Calculated properties

compound & symmetry & system & functional & remark & result \\
\hline
Sr2TiRuO6 (strontium titanium ruthenium oxide) & I4/m, No. 87 & - & LDA & - & magnetic moment 0.1 Bohr magnetons per atom \\
Nb-Ga compound NbGa & Cmcm, No. 63 & - & HISS & without LO-TO splitting & top zone-centre optical mode 314 cm^-1 \\
CaNiF6 & R-3 & +1.5% uniaxial strain along [1-100] & r2SCAN & - & cell volume per atom 13 A^3/atom \\
CsBe4As3 (cesium beryllium arsenide) & P4/mmm, No. 123 & - & LDA & doubtful: it includes the strain energy of another functional's geometry & E_form -0.3 eV atom⁻¹ \\
Ca2ZrTiO6 & C2/m & - & r2SCAN0 & - & calculated Eg (direct) 5.535 eV \\
ZnCd3O4 (zinc cadmium oxide) & P-43m, No. 215 & - & PBEsol & - & cell volume per atom 15 A^3/atom \\
Sc-Ag-Pt-Zn compound ScAgPtZn & F-43m, No. 216 & on the lattice of ScRhPtZn & r2SCAN & - & density of states within about 0.2 eV of the Fermi energy 0.441 states/eV per atom; mean magnitude of the group velocity on the Fermi surface 6.974 10⁵ m/s; free-carrier plasma energy averaged over all directions 6.228 eV; ⟨ρλ⟩ (orientational average) 9.252 10⁻¹⁶ Ω m² \\
Zr4ZnSnC2 (zirconium zinc tin carbide) & P-6m2, No. 187 & - & LDA & - & density of states within about 0.2 eV of the Fermi energy 0.582 states/eV per atom \\
O1-NiO2 & P-3m1 & - & r2SCAN+D3(BJ) & - & cell volume per atom 10 A^3/atom \\
Li2SnPbBr6 (lithium tin lead bromide) & Pm, No. 6 & - & r2SCAN & - & mean electronic dielectric constant ε∞ 3.770; n_avg (long-wavelength limit, mean over directions) 1.942 \\
AlIn2GaO4F4 & Cm, No. 8 & - & HSE06 & - & θD from the mean sound velocity 393.0 K \\
Ta-Rh-Al compound TaRh2Al3 & P4mm, No. 99 & - & PBEsol & - & ρλ product along [001] 19.04 10⁻¹⁶ Ω m²; ν (Hill average) 0.320; longitudinal wave velocity of the polycrystalline aggregate 5.564 km s⁻¹; S-wave velocity of the polycrystalline material 2.864 km s⁻¹; θD from the mean sound velocity 392.5 K \\
CaLuLiS3 (calcium lutetium lithium sulfide) & C2/m, No. 12 & - & r2SCAN+rVV10 & - & cell volume per atom 20 A^3/atom \\
Ba2GaTaO6 (barium gallium tantalum oxide) & Fm-3m, No. 225 & - & LDA & - & cell volume per atom 13 A^3/atom \\
Cu-Rh-Pt compound CuRh2Pt & I4/mmm, No. 139 & - & r2SCAN & - & ρph(300 K) in the ab plane 10.13 μΩ-cm; ρc (phonon-limited, 300 K) 27.30 μΩ-cm; electron-phonon coupling strength λ 0.234; electron MFP at 300 K 9.323 nm \\
CsRb5OTe2 & Cm, No. 8 & - & PBEsol & - & S-wave velocity of the polycrystalline material 1.465 km s⁻¹; θD from the mean sound velocity 145.7 K \\
InGa3Sb2As2 & R3m, No. 160 & - & r2SCAN & - & E_form -0.3 eV atom⁻¹ \\
ZnMnO3 & R-3 & - & r2SCAN+rVV10 & - & E_form -2.0 eV atom⁻¹ \\
Hf4Si3Ge & Pm, No. 6 & - & PBEsol & - & cell volume per atom 17 A^3/atom \\
cobalt monoboride & P63/mmc, No. 194 & - & HSE06 & - & density of states within about 0.2 eV of the Fermi energy 0.120 states/eV per atom \\
FePd & I41/amd & +0.5% biaxial strain in the (001) plane & PET-OMat-S (machine-learned potential) & without LO-TO splitting & top zone-centre optical mode 218 cm^-1 \\
SrC6 (strontium carbide) & R-3m, No. 166 & - & LDA & - & cell volume per atom 11 A^3/atom \\
4H-Ag & P63/mmc & +2.4% uniaxial strain along [11-20] & LDA & without LO-TO splitting & top zone-centre optical mode 214 cm^-1 \\
ruthenium & R-3m, No. 166 & - & PBEsol+DMFT & - & largest lasting magnetic moment of any d shell in the paramagnetic regime 0.115 μB; instantaneous d-shell moment (maximum over sites) 1.589 μB; quasiparticle mass renormalization 1.191 \\
BeOsSi & I4mm & - & LDA & - & cell volume per atom 11 A^3/atom \\
Cs2ZnCl3F2 & Amm2, No. 38 & - & HSE06 & - & cell volume per atom 28 A^3/atom \\
CsMg4P3 & P4/mmm & on the lattice of CsMg4As3 & PBEsol & without LO-TO splitting & top zone-centre optical mode 338 cm^-1 \\
InGaN2 (indium gallium nitride) & Cm, No. 8 & - & PET-OMAD-S (machine-learned potential) & - & Hill shear modulus 70.61 GPa; VRH Young's modulus 183.3 GPa; maximum phonon frequency at Γ (simulation cell) 631.7 cm^-1; enthalpy of mixing ΔH_mix from the P63mc end members InN and GaN 50.51 meV per atom; ν (Hill average) 0.298; Vickers hardness predicted by an empirical model 10.66 GPa \\
FrYSe2 (francium yttrium selenide) & R-3m, No. 166 & -1.6% uniaxial strain along [11-20] & HSE06 & - & lowest optical-branch frequency at the BZ center (negative for an imaginary mode) 46.15 cm^-1 \\
Al5PAsSb3 & Imm2, No. 44 & - & r2SCAN+D4 & - & calculated band gap Eg 1.3 eV \\
Cd3Hg2Se5 (cadmium mercury selenide) & I-4m2, No. 119 & +2% uniaxial strain along [100] & r2SCAN & without LO-TO splitting & top zone-centre optical mode 186 cm^-1 \\
Lu-Mo compound LuMo5 & P4/mmm, No. 123 & +1% uniaxial strain along [100] & r2SCAN & - & unit-cell edge length c 10.04 Å; ρ 10.63 g/cm^3; average nearest-neighbor distance 2.751 Å; min. Mo–1NN distance 2.688 Å; d_max from Mo to its first coordination shell 3.212 Å; mean lateral strain ε_lat -0.260 % \\